First-principles data

Q: What does r²SCAN give for Mn at the Σ3 (112)[1-10] symmetric tilt grain boundary in bcc Mo (one solute atom per 0.73 nm²) (remark: this method missed its lab check)?
A: The segregation energy from a substitutional site in bulk Mo (negative if bound) (most stable site) is -0.08 eV.

Task: estimate the r2SCAN+rVV10 result for SiMe3(NEt2) adsorbed on amorphous SiO2 with 4.1 Si-CH3 per nm² (0.69 intact molecules per nm²) (remark: one small patch, and a learned potential made the glass).
Answer: net Bader charge on the adsorbate 0.02 e and vacuum level shift on adsorption 0.08 eV

Task: estimate the ωB97M-V//ωB97X-D3(BJ) result for the gas-phase dissociation PCl2(OtBu)⁺ → PCl(OtBu)⁺ + Cl (remark: not checked against measurements).
Answer: dissociation energy at 0 K 1.65 eV

Q: What does r²SCAN give for an In atom (bonded to 5 O at 2.01 to 2.28 Å) in low-density amorphous InGaZnO4 (5.53 g/cm³) (pristine, quenched model 4) (remark: such values missed their lab check, which had only other elements; a learned potential made the glass)?
A: The quadrupole coupling C_Q of ¹¹⁵In is 314 MHz and the field-gradient asymmetry η is 0.64.

Task: estimate the ωB97X-D3(BJ) result for gaseous SnEt4⁺ (doublet, cation of: tetraethyltin).
Answer: Hirshfeld charge on the Sn atom 0.61 e, least positive Hirshfeld charge on one ethyl ligand 0.02 e, most positive Hirshfeld charge on one ethyl ligand 0.32 e, Hirshfeld spin population on the Sn atom 0.16, lowest Hirshfeld spin population on one ethyl ligand 0.03 and highest Hirshfeld spin population on one ethyl ligand 0.74

Task: estimate the B2GP-PLYP-D3(BJ)//ωB97X-D3(BJ) result for the gas-phase dissociation Si(OtBu) → Si + OtBu (remark: not checked against measurements).
Answer: bond dissociation energy at 0 K 4.64 eV

Q: What does RPBE ΔSCF on r2SCAN+rVV10 geometries give for a surface Al atom (bonded to 6 Ni and 2 Al, and to 2 F of the adsorbate; 0.2 Å above the adsorbate-free surface's top heavy atom) beside reacted XeF2 (split into Xe (with no bond to the surface) and 2 × F (on Al)) on clean NiAl(110) (adsorbate coverage of 1.08 per nm²) (remark: its lab check passed, but had no case like this; other products may be lower)?
A: The core-level Al 2p3/2 binding-energy shift (relative to the substrate's own line) is 1.14 eV.

Q: What does GGA-PBEsol give for the band of the bend of OH bonded to two Hf (the higher in wavenumber of 2 such; 2 modes per cell) at the reacting site before the step O-H* + WF6 → O-WF5* + HF on hydroxylated monoclinic HfO2(-111), with 2.3 terminal OH and 2.3 bridging OH per nm² (1.3 nm² cell) (remark: such values missed their lab check in r2SCAN+rVV10)?
A: The harmonic wavenumber (intensity-weighted mean) is 1139 cm-1.

Task: estimate the r2SCAN+rVV10 result for the reaction GeH4 → GeH3* + H* (with the H going to the surface's O) on amorphous Al2O3 film surface with an areal OH density of 7.2/nm² (1.11 nm² periodic slab model) (remark: this method missed its lab check on barriers; includes a surface proton's move; one patch of a glass that a learned potential made; the slab has a lower form).
Answer: activation barrier (from the adsorbed state) 1.58 eV

Q: What does transition-state theory on HSE06-D3(BJ)//r2SCAN+rVV10 give for the reaction MoCl4* + H2 → MoHCl3* + HCl on Cu2O(100) with 5.6 bridging OH per nm² (a model of copper's native oxide), carrying the product of O-H* + MoCl5 → O-MoCl4* + HCl (10 Pa gas pressure, 1.43 nm² cell) (remark: not checked against measurements; a lower path may exist; its electronic state is in doubt)?
A: The log10 of the net rate per site in s⁻¹, ignoring competing reactions (150 °C) is -10.7, the log10 of the net rate per site in s⁻¹, ignoring competing reactions (250 °C) is -8.1, the log10 of the net rate per site in s⁻¹, ignoring competing reactions (350 °C) is -6.4 and the log10 of the net rate per site in s⁻¹, ignoring competing reactions (450 °C) is -5.2.

Task: estimate the r²SCAN result for N segregated at the Σ7 (21-30)[0001] symmetric tilt grain boundary in hcp Ru (lowest-energy site, one solute atom per 0.61 nm²).
Answer: shortest N-Ru distance from the solute 1.93 Å, Bader charge of the N solute -1.04 e and Voronoi volume of the N solute 10.3 Å³

Q: What does transition-state theory on ωB97M(2)//PBE0-D3(BJ) give for the gas-phase reaction SiH3Et → SiH2 + C2H6 (remark: not checked against measurements)?
A: The log10 of the high-pressure rate constant in s⁻¹ (200 °C) is -19.3, the log10 of the high-pressure rate constant in s⁻¹ (300 °C) is -13.5 and the log10 of the high-pressure rate constant in s⁻¹ (400 °C) is -9.4.

Task: estimate the spin-polarized r2SCAN+rVV10 on geometries relaxed without spin result for a shorted FeCAP made of (001)-oriented Pca21 Hf0.5Zr0.5O2 and (111)-oriented, titanium-terminated TiN electrodes (8 cation planes thick, ordered alloy, rock-salt TiN strained to fit the film, abrupt single-domain model, polarization counted from cubic fluorite, with 1 O removed for each outermost cation at its top interface, at the top electrode) (remark: the same calculation in r2SCAN+rVV10 missed its lab check; a band edge is near the Fermi level in r2SCAN+rVV10, so carriers may spill into the film; includes any change in the interface's bonding).
Answer: change in the electron barrier on polarization switching (pointing away from the electrode minus toward it) 0.91 eV

Task: estimate the scalar-relativistic r2SCAN result for a free pair of neutral potassium and selenium atoms (for the lowest-energy unrestricted determinant found).
Answer: expectation value of S² (1.1 Å apart) 0.75, expectation value of S² (1.2 Å apart) 0.75, expectation value of S² (1.3 Å apart) 0.75, expectation value of S² (1.4 Å apart) 0.75, expectation value of S² (1.5 Å apart) 0.75 and expectation value of S² (1.6 Å apart) 0.75

Task: estimate the r2SCAN ΔSCF on r2SCAN+rVV10 geometries result for a surface Si atom (bonded to H and 3 Si; 0.3 Å below the adsorbate-free surface's top heavy atom) beside reacted trisilylamine (split into H8NSi3 (on Si) and H (on Si)) on unpassivated silicon (100) in the p(2×2) tilted-dimer structure (adsorbate coverage of 0.85 per nm²) (remark: its lab check passed, but had no case like this; other products may be lower).
Answer: core-level Si 2p3/2 binding energy (from the vacuum level of the adsorbate-free surface, calibrated to one measured line) 104.37 eV, core-level Si 2p3/2 binding-energy shift (relative to the substrate's own line) 0.12 eV, initial-state part of the Si 2p3/2 shift (relative to the substrate's own line) -0.10 eV and final-state (screening) part of the Si 2p3/2 shift (relative to the substrate's own line) 0.22 eV

Task: estimate the r2SCAN+rVV10 result for AbA/BaB/AbA/BaB-stacked 4-layer MoS2 (site letters run upward through the stack, cations lowercase and anions uppercase) (remark: not checked against measurements).
Answer: calculated band gap 1.15 eV